DFT results

Formula & Space group & Theory & Remark & Energy of mixing ΔE$_{mix}$ (reference states: InGaO$_3$ and InAlO$_3$, both in space group Cmc21) [meV per atom] \\
\hline
ordered InAl0.5Ga0.5O3 & Cm & r²SCAN & doubtful: it includes the strain energy of another functional's geometry & 2.381 \\